Simulation summary

| Compound | Case | Theory | Remark | Result |
|---|---|---|---|---|
| amorphous indium zinc oxide (1:2 In:Zn) with one O replaced by N | at an O site originally bonded to Zn at 1.92 Å, Zn at 1.99 Å, Zn at 2.06 Å, In at 2.28 Å, Fermi level at the conduction band minimum, against ½N2 and ½O2 | DD-PBE0 | a learned potential made the glass; not checked against measurements, and a related check on crystals missed; one site in one model | energy required to form the defect in charge state +1 4.65 eV; energy required to form the defect in charge state -1 3.67 eV |
| Rh(cyclo[C(CHCH3)CHCHCHCH])(chd) adsorbed on Rh(111) | chd: 1,3-cyclohexadiene | RPBE//rev-vdW-DF2 | the same calculation in rev-vdW-DF2 missed its lab check | formation energy with Rh(s), CH4(g) and H2(g) as reference states 15.51 eV |
| CF3C(O)O on the (111) surface of copper | - | optB88-vdW//rev-vdW-DF2 | the same calculation in rev-vdW-DF2 missed its lab check | formation energy referenced to gas-phase H2O, CH4, HF and H2 3.70 eV |
| CH3CHCH on CsCl-type RuSi(110) terminated by both Ru and Si | - | r2SCAN+rVV10//rev-vdW-DF2 | the same calculation in rev-vdW-DF2 missed its lab check | formation energy w.r.t. CH4(g) + H2(g) 2.57 eV |
| CHCHCC on the (110) surface of molybdenum | - | rev-vdW-DF2 | this method missed its lab check | formation energy w.r.t. CH4(g) + H2(g) 3.07 eV |
| self-trapped holes (a peroxide at charge +2) in amorphous In2O3 | on atoms within a few Å of an O site at the top of the valence band, originally bonded to In at 2.14 Å, In at 2.21 Å, In at 2.31 Å, In at 2.31 Å, Fermi level at the conduction band minimum, against the perfect film | HISS | a learned potential made the glass; not checked against measurements, and a related check on crystals missed; one site in one model | energy required to form the defect in charge state +2 3.01 eV |
| C2 adsorbed on TiN(100) exposing both N and Ti atoms | - | RPBE//rev-vdW-DF2 | the same calculation in rev-vdW-DF2 missed its lab check | formation energy w.r.t. CH4(g) + H2(g) 5.75 eV |
| O vacancy near the interface of HfO2 on SiO2 on Si(001) | 0.1 Å into the amorphous SiO2 from interface 1, the upper (001) face of Si against SiO2, at a site bonded to 2 Si, Fermi level at the VBM of Si, against O2 molecules | r2SCAN | one site in one model; a lower electronic state wasn't relaxed; not checked against measurements | formation energy of the -2 charge state 8.55 eV |
| CHCHCHC adsorbed on Al3Sc(111) exposing both Al and Sc atoms | - | rev-vdW-DF2 | this method missed its lab check | formation energy w.r.t. CH4(g) + H2(g) 4.29 eV |
| interstitial N2 molecule in a-InGaZnO of composition In:Ga:Zn = 1:1:2 | mean over sites beside voids, Fermi level at the conduction band minimum, against N2 gas | HSE06 | a learned potential made the glass; not checked against measurements; without dispersion | energy required to form the defect in charge state 0 1.13 eV |
| NCH2CHN adsorbed on NiAl(110) exposing both Al and Ni atoms | - | r2SCAN+rVV10//rev-vdW-DF2 | the same calculation in rev-vdW-DF2 missed its lab check | formation energy E_f with respect to gaseous NH3, CH4 and H2 2.84 eV |
| amorphous gallium zinc oxide (1:5 Ga:Zn) with one O replaced by F | at an O site originally bonded to Zn at 1.96 Å, Zn at 2.00 Å, Zn at 2.02 Å, Zn at 2.03 Å, Fermi level at the conduction band minimum, against ½F2 and ½O2 | HISS | a learned potential made the glass; not checked against measurements; one site in one model | energy required to form the defect in charge state +1 -0.11 eV |